Formula & Space group & Case & Method & Remark & Result \\
\hline
monoclinic ordered In$_{0.5}$Ga$_{0.5}$Sb$_{0.25}$As$_{0.75}$ & C2 & - & PET-MAD-S 1.6 (machine-learned potential) & - & mean atomic volume 27 Å³ per atom \\
Al3PAs2 & Imm2 & - & DFT (PBEsol) & - & orientationally averaged effective hole mass (harmonic average) 0.270 m_0; G$_{Hill}$ 41.30 GPa; Young's modulus (Voigt–Reuss–Hill average) 105.1 GPa; polycrystalline Poisson's ratio ν (Hill average) 0.273; empirically predicted hardness H$_V$ 6.237 GPa \\
orthorhombic ordered ScTiSi$_{0.5}$Ge$_{0.5}$ & Imma & - & vdW-DF3-opt2 & - & density of states within about 0.4 eV of the Fermi energy 0.903 states/eV per atom; alloy formation enthalpy from the P4/nmm parent compounds ScTiSi and ScTiGe 0.276 meV/atom \\
monoclinic GaAl$_2$BN$_4$ & Pm & - & optPBE-vdW & - & mean atomic volume 10 Å³ per atom \\
monoclinic ordered Cd$_{0.5}$Zn$_{0.5}$SnO$_2$ & Pm & - & DFT (PBEsol) & - & orientationally averaged effective hole mass (harmonic average) 0.629 m_0; G$_{Hill}$ 30.21 GPa; Young's modulus (Voigt–Reuss–Hill average) 78.01 GPa; polycrystalline Poisson's ratio ν (Hill average) 0.291; polycrystalline P-wave velocity 3.963 km/s; shear sound speed (polycrystalline) 2.151 km/s \\
TaNbMoAl & P4mm & - & DFT (PBEsol) & - & elastic-constant Debye temperature T$_D$ 364.3 K \\
orthorhombic Sn$_2$Pb$_3$Si$_3$ & Cmm2 & +1% biaxial strain in the (001) plane & DFT (PBEsol) & - & density of states within about 0.2 eV of the Fermi energy 0.175 states/eV per atom; strain-induced change in total energy 1.015 meV/atom; mean in-plane stress σ$_∥$ (positive = tensile) 0.570 GPa \\
rhombohedral Li$_4$CaSb$_2$ & R$\bar{3}$m & - & GAM & doubtful: the gap is so narrow that the bands may be crossed or inverted & calculated direct band gap 1.071 eV \\